DFT results

β-TaNO (001) in P2_1/c (5.1 Å film) was studied in GGA-PBEsol, where its mean distance to the closest neighbouring atom equals 1.938 Å, its slab thickness between the outermost nuclei equals 4.622 Å and its separation of the closest pair of atoms equals 1.912 Å.
monoclinic Y4As3F3 in P2/m was studied in GGA-PBE, where its lattice parameter a equals 5.986 Å, its lattice parameter b equals 4.356 Å, its c-axis lattice parameter equals 9.099 Å and its β angle of the conventional unit cell equals 97.13 degrees.
The (100) surface of MgZn4SeTe4 in Imm2 (6.5 Å film) was studied in GGA-PBE, where its ionization potential equals 5.26 eV.
hexagonal LiAg3 (10-11) in P6_3/mmc (10.1 Å film) was studied in PET-MAD-S 1.6 (machine-learned potential), where its specific surface energy equals 0.89 J/m2.
The (010) surface of TiPtNiAl3 in Amm2 (7.8 Å film) was studied in GGA-PBE, where its vacuum work function equals 4.14 eV.
A neutral Zn vacancy in C15 ZrZn2 in Fd-3m (24-atom cell, Zn-rich) was studied in GGA-PBEsol, where its E_form equals 1.89 eV.
Within LDA, orthorhombic PdNiB in Pmn2_1 is found to have a D(E) averaged from about 0.2 eV below to about 0.2 eV above E_F of 0.340 states/eV per atom.
A (100) film of PdNi5 (about 8 Å thick ({110} on the underlying cubic axes), with Co for the outermost Ni) was studied in GGA-PBEsol, where its D(E) averaged from about 0.2 eV below to about 0.2 eV above E_F equals 1.309 states/eV per atom, its spin polarisation in the vicinity of the Fermi level equals -75.74 % and its maximum local spin moment equals 1.935 Bohr magnetons.
Within HSE06@PBE, orthorhombic GeSi2 (010) in Imm2 (11.7 Å film, hydrogen-capped) is found to have a calculated minimum direct energy gap of 1.555 eV.
rhombohedral Fe3Ni2 (0001) in R-3m (12.1 Å film) was studied in r²SCAN, where its net spin moment equals 2.03 μ_B/atom.
A two-dimensional (2D) nanosheet of hexagonal HfSe2 in P6_3/mmc (1 layer) was studied in PBE+D3(BJ), where its ionization potential equals 6.33 eV.
Within GGA-PBEsol, the (010) surface of MnP-type PdSi in Pnma (6.8 Å film) is found to have a mean distance to the closest neighbouring atom of 2.372 Å, a slab thickness between the outermost nuclei of 4.852 Å and a separation of the closest pair of atoms of 2.348 Å.
A neutral Sb-on-Bi antisite (next to 4 Se and 2 Te) in a sheet of Bi2InSbTe3Se3 (20-atom cell) was studied in r²SCAN+D3(BJ), where its ionization potential equals 5.62 eV.
Within LDA, a sheet of Sc4Sb4Se8Te3S (remark: doubtful) is found to have an ionization potential of 4.88 eV.
Within r²SCAN, MnP-type CrP (100) (5.3 Å film) (remark: doubtful) is found to have a D(E) averaged from about 0.2 eV below to about 0.2 eV above E_F of 0.981 states/eV per atom.
Within PBE+D3, rhombohedral CdHgSSe (11-20) in R3m (8.5 Å film) is found to have a calculated energy band gap of 1.22 eV.